Simulation summary

GLLB-SC predicts that orthorhombic ordered AlP0.25As0.5Sb0.25 (space group Pmm2, orthorhombic) (+1% uniaxial strain along [001]) has a calculated minimum vertical band gap of 1.790 eV. DFT (LDA) predicts that Si2N2O (space group Cmc21) (+1.2% uniaxial strain along [100]) has a calculated minimum vertical band gap of 4.848 eV. DFT-PBE predicts that orthorhombic ordered ZnS0.25Se0.5Te0.25 (space group Pmm2, orthorhombic) has a calculated minimum vertical band gap of 1.137 eV. TASK gives WHfSi2O8 (space group Imm2) a calculated minimum vertical band gap of 1.073 eV.